When zinc-blende tantalum(IV) carbide is calculated with r²SCAN, the formation energy per atom is -0.25 eV/atom. Measurements on TaC (Fm-3m) find a formation enthalpy of -34.1 kcal/mol (298.15 K). When ZnSnTe2 [P4/mmm] is calculated with PET-MAD-S 1.6 (machine-learned potential), the volume is 27.9 Å³/atom. When 1T-tantalum disulphide [P-3m1] is calculated with r²SCAN, the N(E) within ~0.4 eV of EF is 0.441 states/eV per atom. We ran r²SCAN on HfTiO4 [I41/a] and found that its computed E_gap is 3.65 eV. Experimentally, HfTiO4 (orthorhombic, Pbcn) has an optical gap of 3.42 eV (film, as deposited, indirect allowed transition, XPS Hf:Ti 0.48:0.52, optical absorption). When Vac(O) (q = 0) (4-fold site) in CsSbP2O8 [P-3] (36-atom supercell, referenced to the pure elements) is calculated with SevenNet-l3i5 (machine-learned potential), the E_f is 3.59 eV. We ran GGA-PBEsol on Y(Hf) (q = 0) (next to 2 Co) in Hg2CoHf3Y3 [Amm2] (27-atom supercell, referenced to the pure elements) and found that its E_f is 0.01 eV. When a two-dimensional (2D) nanosheet of ordered HfSTe0.75Se0.25 is calculated with GGA-PBE, the mixing enthalpy ΔH_mix with respect to HfSSe and HfSTe in the same 2D structure is 0.074 meV per atom. When VHfSi4 [Amm2] is calculated with vdW-DF-C09, the computed E_gap is 0.00 eV.